Computed values

Crystal	System	Functional	Remark	Result
bare W(110)	isopropoxodimethylaluminium adsorbed on a full inhibitor layer of acetic acid (bound by AcOH → C2H3O2* + ½ H2; 7.4 per nm²), 1.48 nm² cell	r2SCAN+rVV10	-	shortest Al–O distance between the molecule and an inhibitor (Al in the molecule, O in the inhibitor) 1.90 Å; vertical distance of the precursor's Al above the undisturbed layer's highest heavy atom 2.0 Å; adsorbate net charge from Bader analysis 0.01 e
the gas-phase reaction La(NEt2)3 → LaH(NEt2)2 + EtN=CHMe	-	transition-state theory on ωB97M-V//PBE0-D3(BJ)	not checked against measurements; the saddle lies below the separated products	common logarithm of the unimolecular rate coefficient in the high-pressure limit (s⁻¹), 200 °C 1.2; common logarithm of the unimolecular rate coefficient in the high-pressure limit (s⁻¹), 300 °C 4.6; common logarithm of the unimolecular rate coefficient in the high-pressure limit (s⁻¹), 400 °C 6.5
CH3CH(CH3)OH adsorbed on a (0001) ruthenium surface already carrying 1.9 ethylcyclopentadienyl ligands per square nanometer	in-plane cell area 1.59 nm²	RPBE//rev-vdW-DF2	the same calculation in rev-vdW-DF2 missed its lab check on clean surfaces; the clean surface's cell may differ in width	shift in adsorption energy vs. the clean surface (positive if weaker) 0.32 eV
amorphous SiO2 with 1.4 free OH per nm²	reaction Si* + H(Me2amd)(g) → Si(Me2amd)* + H* (on O) (Me2amd = N,N'-dimethylacetamidinate) at a top Si atom (originally bonded to 4 O), surface area of 1.45 nm² per cell	HSE06-D3(BJ)//r2SCAN+rVV10	not checked against measurements; a state may be metastable; one patch of a glass that a learned potential made; the site is in a strained three-membered ring; the surface is metastable, as it has a lower form	energy of reaction for ligand uptake -1.70 eV